{"compound": "LaPdSn3", "space_group": "Pmn21", "method": "r2SCAN", "interband imaginary permittivity ε″ at 3 eV": 14, "interband imaginary permittivity ε″ at 5 eV": 7.4}
{"compound": "AlNbZn", "space_group": "Amm2", "method": "r2SCAN", "interband imaginary permittivity ε″ at 0.5 eV": 51, "interband imaginary permittivity ε″ at 0.75 eV": 44, "interband imaginary permittivity ε″ at 1 eV": 39, "interband imaginary permittivity ε″ at 1.25 eV": 33, "interband imaginary permittivity ε″ at 1.5 eV": 28, "interband imaginary permittivity ε″ at 2 eV": 25}